the reaction RhCl(CO)2* → Rh(CO)2* + Cl* on Rh(211) precovered with 7.5 O per nm², 1.07 nm² cell
functional: optB88-vdW//rev-vdW-DF2
remark: the same calculation in rev-vdW-DF2 missed its lab check on clean surfaces' barriers; the barrier may be too high, as the path starts above the reactants' lowest state; the layer rearranges into a higher form than its reference, and a lower one may exist
energy of the transition state relative to the gas-phase reactant: -2.42 eV

magnesium-doped AlSb (F-43m) with a dopant concentration of 5.4×10²⁰ atoms/cm³ (3.12% of the aluminum replaced), non-SOC calculation, ordered array of charge-neutral dopants, undoped r2SCAN+rVV10 cell parameters
functional: LAK on r2SCAN geometries
remark: the same calculation in HSE06 missed its lab check
calculated change in the band gap (undoped host with as many holes in jellium): 0.014 eV
optical effective mass (undoped host with as many holes in jellium): 0.422 m_e
unscreened plasma energy (undoped host with as many holes in jellium): 1.32 eV

hexagonal La2O3 in P-3m1, K_La, using elemental reference phases for the atomic chemical potentials
functional: HSE06
remark: a hybrid suits this metal reservoir poorly; not checked against measurements
formation energy with Fermi level in mid gap: 5.43 eV
most stable charge with Fermi level in mid gap: -2 e
formation energy with Fermi level at valence band top (charge 0): 8.33 eV
formation energy with Fermi level at valence band top (charge -2): 10.66 eV

single interstitial Mg atom in a-TiN, inserted into the largest voids, then relaxed, average over sites
functional: r2SCAN
remark: not checked against measurements; a learned potential made the glass; an estimate, as the glass settled further at some sites
solution energy (against bulk Mg): 0.22 eV

Al0.25Ga0.75N with SiO2 films on its polar faces, Ga atom (bonded to 3 N at 2.01 to 2.03 Å; 0.0 Å from the defect's centre; 0.5 Å into the Al0.25Ga0.75N from the interface at the metal face (0001) of Al0.25Ga0.75N) at a Ga dangling bond (backed by three N) (charge 0; spin moment 1 μB; 0.5 Å into the Al0.25Ga0.75N from the interface at the metal face (0001) of Al0.25Ga0.75N) in a stack
functional: HSE06 ΔSCF
remark: atoms' shifts narrowly missed their lab check; one small model of the interface; the mean of any spin-split line
core-level Ga 2p binding-energy shift (relative to the mean line inside the Al0.25Ga0.75N without the defect): -0.22 eV

hexagonal Ru in P6_3/mmc, Co solute atom at the (0001) surface, non-reconstructed (01-19) vicinal with terraces of mean width 10.5 Å bounded alternately by A and B steps, Co adatoms decorating the close-packed A step (square-faceted riser) at a line density of 1 per 8.1 Å
functional: RPBE on rescaled PBEsol geometries
magnetic moment of Co: 1.7 μB

amorphous ternary oxide containing indium and gallium in a mole ratio of 1 to 2, In atom (bonded to 6 O; 3.59 Å from the defect) at an O vacancy holding one H (charge +1; as H on metal; the missing O was bonded to 2 In and 1 Ga; nearest metals Ga at 1.9 Å, In at 2.7 Å, Ga at 3.0 Å, Ga at 3.2 Å and In at 3.2 Å)
functional: r2SCAN
remark: not checked against measurements; a learned potential made the glass; without the cell's charged background, about 0.2 eV higher per unit of positive charge; with the core hole its sign may differ
initial-state In 1s binding-energy shift (relative to its element's mean in the defect-free film): -0.55 eV
initial-state In 1s binding-energy shift (relative to the same atom without the defect): -0.06 eV

rock-salt AlN co-doped with 16.7 at.% Mg and 16.7 at.% Sn (cation basis), stress-free, Al32Mg8Sn8N48 SQS supercell, one configuration
functional: LDA
remark: the same calculation in r2SCAN+rVV10 missed its lab check
energy relative to the wurtzite phase: 204.8 meV per formula unit

cubic BN, V_B–C_B pair, charge 0, spin 1, about Cs symmetry, nucleus: B with 4 N at 1.52 to 1.59 Å, 3.05 Å from the atom with the most spin, mean of 2 alike
functional: HSE06
remark: in a test radical the isotropic part was over 25% off the all-electron value
principal ¹¹B hyperfine value (smallest in size): -4.46 MHz
principal ¹¹B hyperfine value (middle in size): -8.27 MHz
principal ¹¹B hyperfine value (largest in size): -9.04 MHz
core-polarization part of the isotropic ¹¹B hyperfine coupling: 0.67 MHz

4H-SiC, P_Si–P_C pair, 4H, q = 0, Cs symmetry
functional: HSE06 at r2SCAN's lattice
mean distance from P to 3 C neighbours (for the defect's P): 1.813 Å

rhombohedral GaInZnO4 in R3m, Ce_Zn, ordered host, defect charge +2, carrier scattering of phonons omitted, direction-averaged
functional: HSE06 (partly with r2SCAN force constants) + T-matrix and Boltzmann transport
remark: the same calculation in r2SCAN missed its lab check on dopants that give free carriers; the defect's scattering is probably a little low; the real, disordered material conducts heat much less well
lattice thermal conductivity at 300 K (1e17 defects/cm³): 24.6 W/(m K)
lattice thermal conductivity at 300 K (1e18 defects/cm³): 24.3 W/(m K)
lattice thermal conductivity at 300 K (1e19 defects/cm³): 22.0 W/(m K)
lattice thermal conductivity at 300 K (1e20 defects/cm³): 15.1 W/(m K)
lattice thermal conductivity at 300 K (1e21 defects/cm³): 6.91 W/(m K)

α-quartz GeO2 in P3121, Hf on Ge's site next to interstitial H, charge +1, C1 symmetry, atom: the defect's H, with 1 O as neighbours
functional: r2SCAN
on-site force constant (stiffest axis, with all other atoms held): 28.3 eV/Å²
on-site force constant (middle axis, with all other atoms held): 5.48 eV/Å²
on-site force constant (softest axis, with all other atoms held): 2.79 eV/Å²
harmonic zero-point energy with H less that with D: 86 meV

α-cristobalite SiO2(101) surface with 4.9 single silanol groups per nm², band of the twist of CH2 bonded to C and N (mixed with the rock of CH3 bonded to C; one mode per cell) at the reacting site after the step O-SiMe3* + SiH2(NEt2)2 → O-SiH2(NEt2)* + SiMe3(NEt2) (earlier: SiMe3(NMe2) binds at O-H and loses NMe2 as HNMe2), lateral cell size 1.6 nm²
functional: PBEsol
remark: not checked against measurements; the product may have lower forms; rough, from few k-points
infrared intensity (per cell, summed over both in-plane directions): 15 km/mol

clean anatase TiO2(101) surface, S atom (bonded to 2 H, and to Ti of the surface; donating 2 H bonds to O) of intact adsorbed H2S, adsorbate coverage of 0.86 per nm²
functional: r2SCAN ΔSCF on r2SCAN+rVV10 geometries
remark: not checked against measurements
core-level S 2p3/2 binding-energy shift (relative to S bonded to 2 H in gaseous H2S): -0.92 eV
initial-state part of the S 2p3/2 shift (relative to S bonded to 2 H in gaseous H2S): 1.00 eV
final-state (screening) part of the S 2p3/2 shift (relative to S bonded to 2 H in gaseous H2S): -1.92 eV

N on O's site with added H near the interface of amorphous SiO2 on amorphous InGaZnO4, 3.0 Å into the amorphous InGaZnO4 from interface 1
functional: HSE06
remark: one site in one model; the passivant doesn't stay bonded at the defect; this method missed its lab check
isotropic N-14 hyperfine coupling of the atom with the most spin (charge state +1): 24.0 MHz

elementary reaction WF6* → WF5* + F* on Si-terminated WSi2(112) (tetragonal phase) at a preadsorbed Si coverage of 14.5 nm⁻², simulation cell of 1.24 nm² in the surface plane
functional: harmonic transition-state theory on rev-vdW-DF2
remark: this method missed its lab check on clean surfaces' barriers; the search may have missed a lower arrangement of the layer; the saddle is mainly another motion than the bond's breaking; may be too fast, as any rise to the separated fragments isn't counted
log10 of the reaction probability per collision from the gas (300 °C): -1.1

the aqueous conversion of [Nb(C6H4O2)(C6H5O2)(OH)2(H2O)] (distorted octahedral, singlet, ligand bound by 3 phenolic O, protonated at phenolic O) to [NbO(C6H5O2)2(OH)(H2O)] (octahedral, singlet, ligand bound by 2 phenolic O and 1 phenolic OH, protonated at coordinated phenolic O and phenolic O), balanced by liquid water; ligand, in any protonation state: catecholate
functional: PBE0-D3(BJ)/SMD//B3LYP-D4 with no outer waters
remark: not checked against measurements
standard Gibbs energy change at 25 °C: 13.4 kJ/mol

antiferrodistortive TiSrO3, Au_Ti, overall spin moment 0 μB when the defect charge is +1, 1 μB when it is 0
functional: r2SCAN
remark: one charge is never the lowest (negative U); depends on the cell's size; may include a distortion of the host itself; this method missed its lab check
transition level above valence band (+1/0): 1.43 eV
transition level below conduction band (+1/0): 0.87 eV

Zn at the coincidence interface of Cu(111) with β-Si3N4(0001), one solute atom per 0.50 nm², matched at 9:1 surface cells, rotated by 0°, Si3N4 strained by -0.3% and -0.3%
functional: RPBE
remark: the same calculation in r2SCAN missed its lab check; an idealized interface, with no sites tried inside the Si3N4; the fracture surfaces are metastable; the conductor would break within itself first; holds only for this coverage, as the guest rebuilds the face; includes a transfer of charge that parted faces wouldn't have
Rice-Wang change in the work of separation per solute atom (negative if embrittling) (solute on the Si3N4 fracture surface): -0.50 eV

Mo5Si3 film grown by thermal ALD from sequential MoBr4 and SiH3Cl exposures, in that order, on Si-terminated Mo5Si3(110), doses: 10 Pa for 2 s then 100 Pa for 10 s, with 5 s purges
functional: a mean-field microkinetic model on RPBE//rev-vdW-DF2 (worse than guessing on published processes)
remark: this model missed its lab check; growth from the precursor alone may be false; some by-products' volatility is assumed; self-limited growth, off the film's composition
net Mo growth per cycle (300 °C): 0.23 atoms/nm²
net Si growth per cycle (300 °C): 0.46 atoms/nm²

bare GaN(10-10) surface with no adsorbates, band of the antisymmetric Ga-N stretch of N bonded to three Ga and Mo (the highest in wavenumber of 3 such; one mode per cell) at the reacting site after the step MoO2Cl2 → MoO2Cl* + Cl*, lateral cell size 1.0 nm²
functional: rev-vdW-DF2
remark: the product may have lower forms
harmonic wavenumber: 582 cm-1

a bilayer of PtSSe (Se-Pt-S from the bottom) on H-MoTe2 sliding from AbA BaC to AbA CbA stacking, sites lettered from the bottom, anions in capitals, strained to a common lattice
functional: optB86b-vdW
remark: not checked against measurements
lattice constant: 3.569 Å
change in the electrostatic potential step (vacuum above minus below): -30.5 mV
switchable 2D polarization (half the magnitude of the change in the vertical dipole per area): 0.135 pC/m

gas-phase reaction LaCp2(SiMe3) → LaCp2 + SiMe3
functional: a collision-limit estimate on r2SCAN-D4//PBE0-D3(BJ)
remark: not checked against measurements
log10 of an upper bound on the high-pressure rate constant in s⁻¹ (200 °C): -2.5
log10 of an upper bound on the high-pressure rate constant in s⁻¹ (300 °C): 1.5
log10 of an upper bound on the high-pressure rate constant in s⁻¹ (400 °C): 4.3

amorphous Ga-Zn oxide (Ga:Zn = 1:1), O atom (neighbours Ga at 1.84 Å (which has 4 O), Ga at 1.90 Å (4 O), Ga at 1.91 Å (4 O); 2.87 Å from the defect) at an O vacancy holding one H (charge +1; as H on metal; the missing O was bonded to 1 Ga and 2 Zn; nearest metals Zn at 1.6 Å, Zn at 1.9 Å, Ga at 2.8 Å, Ga at 3.2 Å and Ga at 3.4 Å)
functional: LAK on r2SCAN geometries
remark: such values missed their lab check; a learned potential made the glass; includes a lasting rearrangement of the glass
quadrupole coupling C_Q of ¹⁷O: 5.48 MHz
field-gradient asymmetry η: 0.50

substitutional carbon on the oxygen site with additional hydrogen in the vicinity of the amorphous Al2O3/bixbyite In2O3(001) interface, 6.2 Å past interface 1 into the bixbyite In2O3
functional: HSE06
remark: one site in one model; one charge is only metastable; includes a wider rearrangement of the stack; this method missed its lab check
transition level above valence band of bixbyite In2O3 (+3/+2): 2.92 eV

reaction Ti(CH3)2Cp2(g) + 10 SiH2Cl2(g) → TiSi(s) + CpH(g) + 2 SiHCl3(g) + 7 SiCl2(g) + 7 CH4(g)
functional: CCSD(T) with measured sublimation enthalpies and rev-vdW-DF2's formation energy of the solid
reaction enthalpy at 298 K: 4.41 eV

AlGaSeTe2 monolayer of the α-In2Se3 structure type, stacked Te-Al-Se-Ga-Te upward from the bottom, top-tetrahedral reversed form strained to the lattice of the bottom-tetrahedral polar form
functional: r2SCAN
remark: not checked against measurements; the polar form is unstable
valence band maximum relative to the vacuum above: -4.558 eV
conduction band minimum relative to the vacuum above: -3.455 eV

amorphous ternary oxide containing gallium and zinc in a mole ratio of 1 to 5, O atom (bonded to 1 Ga and 2 Zn; 2.95 Å from the defect) at an O vacancy holding one H (charge +1; as H on metal; the missing O was bonded to 1 Ga and 3 Zn; nearest metals Ga at 1.8 Å, Zn at 2.1 Å, Zn at 2.6 Å, Zn at 2.8 Å and Ga at 3.2 Å)
functional: r2SCAN
remark: such values missed their lab check; a learned potential made the glass
quadrupole coupling C_Q of ¹⁷O: 5.06 MHz
field-gradient asymmetry η: 0.38

second transition state in the aqueous oxidation of the Si-Si bond of SiH2(OH)-SiH3 (a cluster model of silicon) by H2O2 with HF, 3 further explicit waters, etchant at 1 mol/L, its parts already together, multistep oxidation; at this point: Si-O forms, Si-Si breaks, O-O breaks and 2 H transfers
functional: ωB97M-V/SMD//B3LYP-D4
Si-Si Wiberg bond order (bond to the leaving group): 0.74
intrinsic atomic orbital charge on the central Si: 1.02 e
intrinsic atomic orbital charge on the leaving Si: 0.33 e

amorphous Ga-Zn oxide (Ga:Zn = 1:2), Ga atom (bonded to 4 O; 3.78 Å from the defect) at an O vacancy holding one H (charge +1; as H on metal; the missing O was bonded to 3 Ga; nearest metals Ga at 1.8 Å, Ga at 1.9 Å, Ga at 2.5 Å, Zn at 3.4 Å and Zn at 3.6 Å)
functional: LAK on r2SCAN geometries
remark: such values missed their lab check; a learned potential made the glass; includes a lasting rearrangement of the glass
quadrupole coupling C_Q of ⁷¹Ga: 23.4 MHz

TaN in P-6m2, WC-type structure, in tension along [2-1-13], other stresses relaxed
functional: RPBE
remark: the same calculation in r2SCAN missed its lab check; in r2SCAN an instability sets in before the peak
ideal tensile strength (first peak of the true stress): 42.2 GPa

gas-phase protolysis Cu(iPr-amd) + (CH3)2NNH2 → Cu(CH3N(CH3)NH) + HiPr-amd, HiPr-amd: N,N'-diisopropylacetamidine, iPr-amd: N,N'-diisopropylacetamidinate
functional: ωB97X-D3(BJ)
activation entropy at 298 K and 1 bar (from separated reactants, singlet path): -201.5 J/(mol K)
zero-point contribution to the activation enthalpy (from separated reactants, singlet path): -3.8 kJ/mol